First-principles data

LaTaTe4 (Cmc2_1) by DFT (r2SCAN) => average volume per atom 33.2 A^3/atom
SrCaAuP (F-43m) by DFT-PBEsol (remark: doubtful) => average ε∞ 28.42, direction-averaged n(0) 5.331
Sr2PdAgP2 (P-6m2) by r2SCAN-L => ΔHf -0.93 eV atom⁻¹
NaLiTeO4 (I-4), uniaxially strained by +0.8% along [110] by B3LYP => average volume per atom 16.9 A^3/atom
Ca4ZnO5 (I4), +5.4% shear strain between [001] and [110] by rigid-ion Morse (force field) (remark: without LO-TO splitting) => maximum zone-center phonon frequency (no LO-TO splitting) 564 1/cm
dimanganese nitride (P6_3/mmc), biaxial ε∥ = +2.4%, (0001) plane by DFT (r2SCAN) => cell parameter a 2.669 angstrom, c-axis length 8.648 angstrom, D_calc 7.714 g/cc, mean nearest-neighbour distance 1.963 angstrom, shortest bond length from N to its first coordination sphere 1.963 angstrom, longest N–neighbour distance in the first coordination sphere 1.963 angstrom [observed: unstrained Mn2N (phase not stated): density = 6.51 g/cm³ (X-ray); unstrained Mn2N (ζ, hP3, P63/mmc): a = 2.83 Å]
Zn2SeTe (P3m1) by r2SCAN+D4 => electron band mass 0.13 m_e
BaCoNiP2 (I-4m2) by r2SCAN+rVV10 => net magnetization 0.30 Bohr magnetons per atom
Be2SeTe (I-42d) by GFN1-xTB (tight binding) (remark: without LO-TO splitting) => maximum zone-center phonon frequency (no LO-TO splitting) 663 1/cm
CdCuOS (P4/nmm), biaxial ε∥ = -1.5%, (100) plane by r2SCAN+SOC => average volume per atom 15.9 A^3/atom
NaAuBaTeSe (P2), -1.6% uniaxial strain along [010] by DFT (r2SCAN) => ε(0) 11.1
Mg4ZnTe5 (R3m) by r2SCAN+D4 (remark: doubtful: it includes the strain energy of another functional's geometry) => ΔHf -0.94 eV atom⁻¹
MgVAsO2F8 (Cm), on the lattice of MgNbVO2F8 by r2SCAN+D3(BJ) (remark: without LO-TO splitting) => maximum zone-center phonon frequency (no LO-TO splitting) 1125 1/cm
ScBi2SbS6 (P1), -2.4% uniaxial strain along [001] by PET-OMAD-S (machine-learned potential) => average volume per atom 25.2 A^3/atom
Mg3PI3 (Pm) by vdW-DF2 => G_VRH 9.77 GPa, polycrystalline Young's modulus (Hill) 25.24 GPa, Poisson's ratio (Voigt–Reuss–Hill average) 0.292, aggregate compressional wave velocity VP 3.245 km s⁻¹, aggregate shear-wave velocity VS 1.758 km s⁻¹
BaCd5 (P6/mmm), in the BaAg5 lattice by DFT (r2SCAN) => mean nearest-neighbour distance 2.934 angstrom, average distance from the Cd site to its first coordination shell 2.874 angstrom